r2SCAN+rVV10 predicts that one He atom in TiO2 with an amorphous structure (solute at rest in its lowest-energy site in one amorphous cell, centred 2.49 Å from the nearest atom of the solute-free host, minimum solute–host separation r(He–O) = 2.52 Å) (remark: a learned potential made the glass) has a q_Bader(He) of -0.02 e, a max. atomic displ. (host atoms) of 0.06 Å and a strain energy stored in the glass of 0.01 eV.
r2SCAN+rVV10 predicts that one He atom in Al2O3 with an amorphous structure (at the barrier top in a single cell's bottleneck, within a ring of 5 Al and 5 O, centred 1.76 Å from the nearest atom of the undeformed glass, tightest contact 1.86 Å between He and Al) (remark: a learned potential made the glass) has a q_Bader(He) of -0.06 e, a max. atomic displ. (host atoms) of 0.27 Å and a strain energy stored in the glass of 0.25 eV.
r2SCAN+rVV10 gives one He atom in GeS2 with an amorphous structure (solute at rest in its lowest-energy site in one amorphous cell, centred 3.64 Å from the nearest atom of the solute-free host, minimum solute–host separation r(He–S) = 3.65 Å) (remark: a learned potential made the glass) a q_Bader(He) of -0.01 e, a max. atomic displ. (host atoms) of 0.02 Å and a strain energy stored in the glass of 0.00 eV.
r2SCAN+rVV10 gives one He atom in hydrogenated amorphous silicon nitride (SiN:H) with 20% H (modelled as Si44N62H26) (at one cell's lowest site, centred 2.69 Å from the nearest atom of the undisturbed glass, closest contact He to H 2.69 Å, at rest) (remark: the glass is a bond-switching model) a q_Bader(He) of -0.01 e, a max. atomic displ. (host atoms) of 0.00 Å and a strain energy stored in the glass of 0.00 eV.
r²SCAN gives an interstitial helium atom (He(i)) in scandium trialuminide (Al3Sc) [Pm-3m] (lowest-energy site, He coordinated by 6 Al) a He Bader charge of -0.25 e and a He Bader volume of 5.0 Å^3.
r2SCAN+rVV10 gives one He atom in ZrSiO4 with an amorphous structure (TS at one cell's bottleneck, 2 Zr/4 Si/6 O ring, center 1.8 Å from nearest undisplaced glass atom, min. contact He–O 2.10 Å) (remark: a learned potential made the glass) a q_Bader(He) of -0.04 e, a max. atomic displ. (host atoms) of 0.39 Å and a strain energy stored in the glass of 0.23 eV.
r2SCAN+rVV10 predicts that one He atom in organosilicate glass (SiCOH) with CH3/Si = 1 (Si22C22O33H66 model) (solute at rest in its lowest-energy site in one amorphous cell, centred 2.59 Å from the nearest atom of the solute-free host, minimum solute–host separation r(He–H) = 2.67 Å) (remark: the glass is a bond-switching model) has a q_Bader(He) of -0.01 e, a max. atomic displ. (host atoms) of 0.09 Å and a strain energy stored in the glass of 0.00 eV.
r²SCAN gives helium interstitial at a coherent twin boundary (CTB) lying on (111) in boron nitride (BN) [F-43m] (rotation-type twin, total supercell charge 0) a helium Bader net charge at the most energetically favourable site within the fault of -0.08 e, a d_min(He–X) at the minimum-energy site in the fault, X = any neighbouring atom of 1.673 Å, a Q_Bader(He), far from the fault of -0.09 e, a shortest bond length of He in the bulk-like region away from the fault of 1.621 Å and a V_rel (far from the fault) of 4.1 Å^3.